| Compound | Symmetry | System | Theory | Remark | Result |
|---|---|---|---|---|---|
| second transition state in the aqueous oxidation of the Si-Ge bond of SiH2(OH)-Ge(SiH3)3 (a cluster model of SiGe) by peracetic acid | - | 3 further explicit waters, etchant at 1 mol/L, multistep oxidation; at this point: Ge-O forms, Si-Ge breaks and O-O breaks | B3LYP-D4/C-PCM | - | Si–Ge(leaving group) distance 2.485 angstrom; imaginary frequency (absolute value) 313 cm⁻¹ |
| gas-phase reaction C2H6 → 2 CH3 | - | - | a collision-limit estimate on ωB97M-V//PBE0-D3(BJ) with Lindemann falloff | not checked against measurements | upper-limit log10 k (k in s⁻¹) at 300 °C with 100 Pa of N2 as bath gas -17.4 |
| CH2CH* → CH2C* + H* on Co/Si-terminated CoSi2(110) | - | - | harmonic transition-state theory on rev-vdW-DF2 | this method missed its lab check on barriers | log10 of the forward rate coefficient in s⁻¹ at 200 °C 1.6; log10 of the forward rate coefficient in s⁻¹ at 300 °C 3.8; log10 of the forward rate coefficient in s⁻¹ at 400 °C 5.4; 300 °C reverse rate constant per site at unit coverages, log10(k/s⁻¹) 9.2 |
| SiF2 adsorbed on RhSi(011) (MnP type, b < a < c setting) with Si termination | - | - | r²SCAN+rVV10//rev-vdW-DF2 | the same calculation in rev-vdW-DF2 missed its lab check on binding energies | harmonic-oscillator adsorption free energy at 10 Pa, 200 °C -1.63 eV; harmonic-oscillator adsorption free energy at 10 Pa, 300 °C -1.37 eV; harmonic-oscillator adsorption free energy at 10 Pa, 400 °C -1.12 eV |
| TaN | P-6m2 | WC-type structure, under a constant hydrostatic tension of 2 GPa, in tension along [0001], other stresses relaxed, stress and strain counted from the hydrostatic state | r2SCAN meta-GGA | - | ρv² of the slowest elastic wave at 10% elongation 124.2 GPa; ρv² of the slowest elastic wave at 15% elongation 67.2 GPa |
| amorphous In-Ga-Zn oxide (In:Ga:Zn = 2:1:2) | - | Ga atom (neighbours O at 1.89, 1.90 and 1.91 Å; nearest metal Zn at 3.02 Å; 1.78 Å from the defect) with the most spin in its sphere at an O vacancy (charge +1; the missing O was bonded to 3 In and 1 Ga; nearest metals Ga at 1.8 Å, In at 2.4 Å, In at 2.4 Å, In at 2.5 Å and Ga at 3.6 Å) | LAK on r²SCAN geometries | not checked against measurements; a learned potential made the glass; the isotropic part lacks core polarization; this form is never the stable one in HSE06 | Ga-69 isotropic HFCC 2422 MHz; principal hyperfine parameter A_ii(⁶⁹Ga), smallest by absolute value 2346 MHz; intermediate-magnitude principal value of the ⁶⁹Ga hyperfine tensor 2348 MHz; ⁶⁹Ga hyperfine coupling A_zz (largest-magnitude principal value) 2573 MHz |
| H interstitial in a metal–insulator–metal stack of amorphous Al2O3 with Pt(111) electrodes | - | distance to the outermost electrode plane 1.1 Å, interface 1, sheet density 9.9×10¹³ cm⁻² | DFT (PBEsol) | one site in one model | defect-induced gain in Bader electrons of the electrode 0.00; net atomic charge of H from Bader analysis 0.02 e |
| monoclinic Ga2O3 | - | Be at an interstitial site (Be_i), at the global minimum of its migration energy profile | r2SCAN meta-GGA | not checked against measurements | relaxation volume ΔV_rel of the +2 charge state, Fermi energy at the valence band edge 3.9 Å^3; Ω_rel for q = +2 with E_F at the conduction-band minimum 18.3 Å^3 |
| α-Al2O3 | R-3c | substitutional Sr impurity at the Al site (Sr_Al) | DD-RSH-CAM | a lower state may be missing; a further charge may be stable; this method missed its lab check | maximum stable charge state, q_max 1 e; lowest thermodynamically stable charge state -1 e |
| Ge-substituted Hf0.5Zr0.5O2 with the tetragonal P42/nmc structure and an Ge cation fraction of 18.8% | - | fully relaxed Hf13Zr13Ge6O64 supercell, one special quasi-random structure | DFT (PBEsol) | not checked against measurements; the tetragonal cell is distorted, and is tetragonal only on average | min(a_pc, b_pc, c_pc) 4.993 angstrom; middle pseudocubic lattice parameter 5.031 angstrom; longest edge of the pseudocubic cell 5.248 angstrom |
| Rh(111)/bcc Ta(110) CSL heterointerface containing C | - | solute coverage 1 atom per 0.75 nm², 6:5 coincidence cell, 19.5° rotation, Ta strained -0.4% and -2.4% | r2SCAN meta-GGA | not checked against measurements; an idealized interface, with no sites tried inside the Ta; the host has moments that may be an artifact; the conductor would break within itself first | ΔE_FS of an interstitial solute, bulk Rh site to Rh fracture surface (negative if bound) -0.74 eV |
| TiN(111), with a full layer of O in the places of the next N, and H on one O in three | - | reaction O-H* + HfCp(NMe2)3 → O-Hf(C5H5)(NMe2)2* + HNMe2 (with further changes of bonds; HfCp(NMe2)3 = (cyclopentadienyl)tris(dimethylamido)hafnium), 0.93 nm² cell, gas at 10 Pa | transition-state theory on optB88-vdW//r²SCAN+rVV10 | r2SCAN+rVV10 missed its lab check on sticking probabilities; an upper limit; no saddle was found | lg of the reactive collision probability at the surface at 250 °C 0.0 |
| wurtzite AlN with Ca on 8.33% of the cation sites and Ta on 4.17% of the cation sites | - | stress-free, one quasi-random Al42Ca4Ta2N48 cell, uniform polarization reversal through the layered hexagonal structure | DFT-LDA | not checked against measurements | polarization switching barrier 148.3 meV per formula unit; energy of the polarization-reversed state with respect to the starting state, for a fixed dopant arrangement 2.9 meV per formula unit; ½ΔP on switching, c-axis component 126.4 μC cm⁻² |
| polar orthorhombic HfO2 | Pca21 | Br at an interstitial site (Br_i), at the global minimum of its migration energy profile | r2SCAN meta-GGA | a rival form or path lies close; not checked against measurements | lowest principal value of the defect elastic dipole, q = +1, Fermi energy at the valence-band maximum (expansion positive) 15.9 eV; elastic dipole P_mid (intermediate eigenvalue, positive for outward expansion of the crystal), charge +1, E_F = VBM 30.5 eV; maximum eigenvalue of the elastic dipole tensor P_ij for q = +1 and E_F = E_VBM (positive = expansive) 33.8 eV |
| a-Si3N4 surface bearing 4.3 NH2 groups and 4.3 NH groups per nm² | - | reaction N-H* + Ru(EtCp)(NC4H4) → N-Ru(EtCp)* + pyrrole (Ru(EtCp)(NC4H4) = (ethylcyclopentadienyl)(pyrrolyl)ruthenium) at a full inhibitor layer of acetic acid (bound by AcOH + NH2* → C2H3O2* + NH3; 4.3 per nm²), in-plane cell area 1.16 nm² | ωB97M-V//r²SCAN+rVV10 | not checked against measurements; its edge-sharing tetrahedra may be unusually reactive; one patch of a glass that a learned potential made; the slab has a lower form | TS energy relative to separated reactants 1.46 eV; transition-state energy relative to the adsorbed state 2.45 eV; transition-state energy difference between the inhibited and uninhibited surfaces (inhibited − uninhibited, each at its best site) 0.98 eV; reaction energy before product desorption, relative to the separated reactants 0.74 eV; ΔE_r for non-interacting reactants going to non-interacting products 2.03 eV |
| amorphous InGaZnO4 (cooled at 270 K/ps) | - | O atom (bonded to 2 Ga and 1 Zn; 3.42 Å from the defect) at interstitial H (charge +1; as a hydroxyl; nearest metals Ga at 2.3 Å, Zn at 2.5 Å, Zn at 2.7 Å, In at 2.8 Å and In at 3.5 Å) | LAK on r²SCAN geometries | such values missed their lab check; a learned potential made the glass; includes a lasting rearrangement of the glass | ¹⁷O quadrupolar coupling constant C_Q 5.29 MHz |